Computed values

an Al vacancy near the interface of Si3N4 on the polar faces of Al0.25Ga0.75N (Al0.25Ga0.75N side of interface 2, the N-face (000-1) of Al0.25Ga0.75N facing Si3N4, 1.4 Å in, 4 N neighbours) was studied in TASK (remark: one site in one model; shallow levels aren't counted; includes a wider rearrangement of the stack), where its stable charge with the Fermi level at the VBM of Al0.25Ga0.75N equals 3 e and its stable charge with the Fermi level at the CBM of Al0.25Ga0.75N equals -3 e.
Ar in an interstitial position in ferroelectric orthorhombic zirconia was studied in r2SCAN meta-GGA (remark: this charge state isn't settled), where its distance from the Ar atom to its nearest neighbour, Zr (charge +4) equals 2.49 Å.
Within binary-encounter-Bethe (BEB) theory on G0W0 levels//ωB97X-D3(BJ), gaseous BeI2 (name: beryllium diiodide) (remark: this method missed its lab check) is found to have a peak total electron-impact ionization cross section of 12.7 Å².
Within r2SCAN+rVV10, Ni/Nb(100) (single adatom) (remark: this method missed its lab check on barriers) is found to have a barrier for exchange with a surface atom of 1.182 eV.
An O atom (bonded to 3 Ga; 2.92 Å from the defect) at an O vacancy (charge +2; the missing O was bonded to 1 In and 3 Ga; nearest metals In at 2.0 Å, Ga at 2.3 Å, Ga at 2.3 Å, Ga at 2.6 Å and Ga at 3.4 Å) in amorphous phase of In-Ga-Zn-O with 1:2:1 cation stoichiometry was studied in HSE06 on r2SCAN geometries (remark: such values missed their lab check; a learned potential made the glass; includes a lasting rearrangement of the glass), where its quadrupole coupling C_Q of ¹⁷O equals 6.00 MHz.
polar orthorhombic ZrO2 (space group Pca2_1) with 6.25% of the cations replaced by Sr and 12.5% by Ta (fully relaxed, single Zr26Ta4Sr2O64 SQS) was studied in HSE06 hybrid DFT (remark: not checked against measurements), where its mean optical permittivity equals 4.67.
Within r2SCAN+rVV10, the reaction O-Zr(C5H5)(NMe2)2* + O3 → O-Zr(C5H5)(NMe2)(NMeCH2-OOOH)* (oxidant's insertion; following O-H* + ZrCp(NMe2)3 → O-Zr(C5H5)(NMe2)2* + HNMe2; the grafted Zr is bonded to one O of the surface) on α-cristobalite SiO2(101) with 4.9 Q3 silanols (single Si-OH) per nm² (surface supercell of 1.63 nm²) (remark: not checked against measurements; a higher saddle may lie on the way; a lower path may exist; an electron probably moves on adsorption; one determinant describes ozone poorly; the surface has already gained unpaired spins) is found to have an activation barrier (from the adsorbed state) of 0.47 eV and an overall barrier (largest rise from any state to a later one) of 0.47 eV.
Within PBEsol ΔSCF on r2SCAN+rVV10 geometries, an N atom (in C4H12NSi; bonded to 2 C and Si, and to Ta of the surface) of reacted SiMe3(NMe2) (split into C4H12NSi (on Ta), CH2 (on Ta) and H (on Ta)) on bare θ-TaN(0001), ending in Ta (coverage 1.12 per nm²) (remark: not checked against measurements; the surface is metastable, as it has a lower form; other products may be lower) is found to have a core-level N 1s binding-energy shift (relative to N bonded to 2 C and Si in gaseous SiMe3(NMe2), after adding the adsorbate-free surface's work function) of 0.46 eV.
Within r2SCAN + transition-state theory, F at an interstitial site in amorphous Ga-Zn oxide (Ga:Zn = 1:2 at. ratio) (averaged over sites) (remark: a learned potential made the glass; not checked against measurements; a lower hop is often missed; one hop doesn't show how mobile it is) is found to have a log10 of the lowest-barrier hop's rate per second (charge -1, F moves to another place, at 100 °C) of 1.7, a log10 of the lowest-barrier hop's rate per second (charge -1, F moves to another place, at 250 °C) of 4.9 and a log10 of the lowest-barrier hop's rate per second (charge -1, F moves to another place, at 400 °C) of 6.7.
A neutral C atom on Si's site in clean Si(001)-2×1 (2.36 nm² cell) was studied in HSE06-D3(BJ)//r2SCAN+rVV10 (remark: r2SCAN+rVV10 missed its lab check), where its segregation energy from the ninth atomic layer to the second atomic layer (negative if favourable) equals -0.18 eV.
polar orthorhombic (Pca21) Hf0.5Zr0.5O2 with Y on 6.25% of the cation sites and W on 3.12% of the cation sites (stress-free, one quasi-random Zr15Hf14Y2WO64 cell) was studied in DFT (PBEsol) (remark: not checked against measurements), where its lattice constant a equals 5.253 Å, its lattice constant b equals 5.049 Å and its lattice constant c equals 5.071 Å.
antipolar orthorhombic (Pbca) ZrO2 with Y on 3.12% of the cation sites and Cl on 1.56% of the anion sites (stress-free, one quasi-random Zr31YO63Cl cell) was studied in DFT (PBEsol) (remark: not checked against measurements), where its energy relative to the polar Pca21 phase equals -13.2 meV per formula unit.
Within rev-vdW-DF2, the band of the symmetric C-H stretch of CH3 bonded to Si (3 modes per cell) at the reacting site after the step SiMe3(NMe2) → SiMe3* + NMe2* on Au(111) (clean) (simulation cell of 1.2 nm²) (remark: not checked against measurements; the real surface's full reconstruction is left out; the product may have lower forms) is found to have an infrared intensity (per cell, field normal to the surface) of 9.3 km/mol.
Within harmonic transition-state theory on r2SCAN+rVV10//rev-vdW-DF2, the surface reaction CHCHCHCHCHCH(ads) + O(ads) → CHCHCHCCHCH(ads) + OH(ads) on Rh(100) (remark: the same calculation in rev-vdW-DF2 missed its lab check on barriers) is found to have a log10 of the forward rate constant in s⁻¹ (200 °C, per site at unit coverages) of -4.0, a log10 of the forward rate constant in s⁻¹ (300 °C, per site at unit coverages) of -1.2, a log10 of the forward rate constant in s⁻¹ (400 °C, per site at unit coverages) of 0.9 and a log10 of the backward rate constant in s⁻¹ (300 °C, per site at unit coverages) of -2.0.
Within HSE06 on r2SCAN geometries, a Zn atom (bonded to 4 O; 3.73 Å from the defect) at an O vacancy holding one H (charge -1; as H on metal; the missing O was bonded to 4 In; nearest metals In at 1.9 Å, In at 2.0 Å, In at 2.3 Å, In at 2.9 Å and Zn at 3.7 Å) in indium zinc oxide (amorphous, 5 In per 1 Zn) (remark: such values missed their lab check; a learned potential made the glass; it may ionize in a larger cell; metals trap two of the electrons, and in HSE06 such forms are almost never as stable as charge +1) is found to have a quadrupole coupling C_Q of ⁶⁷Zn of -19.3 MHz.
Within HSE06 hybrid DFT, the Si vacancy near the interface of an Al2O3 layer on 4H-SiC(0001) (4.0 Å from the Al2O3/4H-SiC(000-1) interface (C face, interface 2), on the SiC side, site bonded to 4 C) (remark: one site in one model; involves a charge that breaks a bond of the interface's own; a broken-symmetry spin state; this method missed its lab check) is found to have an isotropic C-13 hyperfine coupling of the atom with the most spin (charge state -1) of 96.6 MHz.
An F atom (bonded to C; F-C 1.35 Å) of intact adsorbed hexafluorobutadiene on fluorinated (-111) face of monoclinic-phase HfO2 carrying 18.3 fluorine atoms per square nanometer (at a coverage of 0.76/nm²) was studied in r2SCAN on r2SCAN+rVV10 geometries (remark: the surface is metastable, as it has a lower form), where its Bader charge of F (ground state) equals -0.64 e, its Bader charge of F (with the core hole, counting its charge) equals 0.07 e and its adsorbate's gain of Bader electrons with the core hole (which overstates the charge transfer) equals 0.04.
An H atom (of a hydroxyl; nearest O at 0.985 and 1.74 Å; its O has In at 2.17 Å (which has 6 O), In at 2.29 Å (5 O), In at 2.38 Å (6 O)) at interstitial H (charge -1; as a hydroxyl; nearest metals In at 2.4 Å, Ga at 2.4 Å, In at 2.6 Å, In at 2.6 Å and In at 3.1 Å) in indium gallium oxide (amorphous, 2 In per 1 Ga) was studied in LAK on r2SCAN geometries (remark: such values missed their lab check, which had only other elements; a learned potential made the glass; metals trap two of the electrons, and in HSE06 such forms are almost never as stable as charge +1; includes a lasting rearrangement of the glass), where its quadrupole coupling C_Q of ²H equals 0.229 MHz and its field-gradient asymmetry η equals 0.07.
Within PBEsol on HSE06 geometries, Cr at the Al position in alpha-alumina (charge -1, spin 2, about C1 symmetry, nucleus: O with 3 Al at 1.80 to 1.92 Å and 1 Cr at 2.20 Å, 2.2 Å from the atom with the most spin) is found to have an isotropic ¹⁷O hyperfine coupling a of -14.6 MHz, an axial ¹⁷O hyperfine coupling b (A∥ = a + 2b) of -1.57 MHz, a quadrupole coupling eQVzz/h of ¹⁷O of 2.60 MHz and a net spin on the atom (in its Voronoi cell) of 0.066 electrons.
A Ga atom (bonded to 5 O; 2.42 Å from the defect) at interstitial H (charge -1; as a hydroxyl; nearest metals Ga at 2.2 Å, Ga at 2.4 Å, In at 2.7 Å, In at 3.0 Å and Ga at 3.2 Å) in indium gallium oxide (amorphous, 1 In per 5 Ga) was studied in r2SCAN meta-GGA (remark: not checked against measurements; a learned potential made the glass; metals trap two of the electrons, and in HSE06 such forms are almost never as stable as charge +1; includes a lasting rearrangement of the glass; without the cell's charged background, about 0.2 eV higher per unit of positive charge; with the core hole its sign may differ), where its initial-state Ga 1s binding-energy shift (relative to its element's mean in the defect-free film) equals -0.03 eV and its initial-state Ga 1s binding-energy shift (relative to the same atom without the defect) equals -0.03 eV.
Within r2SCAN meta-GGA, amorphous TiSi with one Ti atom replaced by Si (averaged over sites) (remark: not checked against measurements; a learned potential made the glass; some hops differ from the host atom's; only 2 sites gave a value; sites were chosen for an easy hop of the host's atom) is found to have a binding energy to a neighbouring Ti vacancy (positive if they attract) of -0.27 eV and an activation energy of the vacancy hop relative to Ti's own (barrier difference less binding) of -0.31 eV.
Within ωB97M-V//ωB97X-D3(BJ), the gas-phase ligand substitution of RhF6 with SiH3N(CH3)2, giving Rh(N(CH3)2)F5 and releasing SiH3F is found to have a Eckart tunneling factor at the highest transition state (100 °C, quartet path) of 1, a Eckart tunneling factor at the highest transition state (200 °C, quartet path) of 1, a Eckart tunneling factor at the highest transition state (300 °C, quartet path) of 1 and a Eckart tunneling factor at the highest transition state (400 °C, quartet path) of 1.
Within RPBE//rev-vdW-DF2, the surface step chd* → cyclo[CH2CHCHCHCHCH]* + H* on the Mo(110) surface carrying 5.3 preadsorbed I per nm² (1.12 nm² cell, chd: 1,3-cyclohexadiene) (remark: the layer rearranges into a higher form than its reference, and a lower one may exist; the reactant is unbound in this method, so this means little) is found to have an activation barrier from the adsorbed reactant of 0.19 eV.
An ordered monolayer of the carboxylic acid C7H5F9O2 (R-COOH → RCOO* + ½ H2, R = 1H,1H,2H,2H-perfluorohexyl) on unmodified copper (100) (3.16 × 10¹⁴ molecules/cm², 1 per cell) was studied in BEEF-vdW on rev-vdW-DF2 geometries (remark: this kind of calculation missed its lab check; such changes were mostly too negative), where its change in work function on coating equals 0.82 eV.